Simulation summary

| Crystal | Symmetry | System | Theory | Remark | Result |
|---|---|---|---|---|---|
| Sc6Te2Se | C2/m | (310) surface | r²SCAN+rVV10 | - | specific surface energy 1.00 J/m^2 |
| Cu3InO6 | No. 148 | - | DFT (r2SCAN) | - | net spin moment 0.00 μB/atom |
| Hf3NiO | Cmcm | (130) surface, no spin | DFT (r2SCAN) | - | work function φ 3.82 eV |
| BaNbS3 | No. 194 | - | DFT-PBEsol | - | elastic shear modulus 16 GPa; modulus of elasticity 44 GPa |
| CaHo2O4 | No. 227 | - | hybrid DFT (HSE06) | 4f levels left out | computed minimum direct band gap 5.75 eV |
| BiSbSi2Te6 | No. 146 | neutral V_{Sb} | r²SCAN+rVV10 | - | total magnetic moment difference (cell with one vacancy minus perfect cell) 0.00 Bohr magnetons |
| ScInS3 | No. 12 | neutral V_{S}, S-rich | r²SCAN+rVV10 | - | formation energy 0.50 eV |
| PaTiTc2 | No. 225 | - | DFT (r2SCAN) | - | bulk elastic modulus 179 GPa |
| ScNi2Si2 | No. 139 | - | DFT (r2SCAN) | - | volume per atom 13.7 Å³/atom |
| B2 MnNi | - | Be_{i} | DFT (r2SCAN) | - | binding energy Eb of one inserted Be atom -2.92 eV; volume change on inserting one Be atom 11.3 Å3; difference in total cell magnetic moment (with minus without one interstitial Be atom) -4.2 Bohr magnetons |
| CaGdMg2 | Fm-3m | (331) surface | r²SCAN+rVV10 | - | specific surface energy 0.93 J/m^2 |
| double perovskite Ca2NiWO6(010) | - | - | the study of adsorption in HSE06+D4 (starting from r²SCAN's structures) | - | H* adsorption energy ΔE_ads (hybrid DFT, HSE06+D4) -0.13 eV |
| Mg2HgSe3 | Cmc21 | - | an optimally tuned hybrid with spin-orbit coupling | - | computed band-gap energy 2.86 eV |
| Mg3CuGa3(112) | No. 44 | - | RPBE | - | RPBE-calculated hydrogen adsorption energy ΔE_H* -0.05 eV |
| SrCa7Mg4O12 | P3m1 | (01-11) surface | DFT (r2SCAN) | - | specific surface energy 0.71 J/m^2 |
| BaAg2 | No. 191 | - | DFT (r2SCAN) | - | net spin moment 0.00 μB/atom |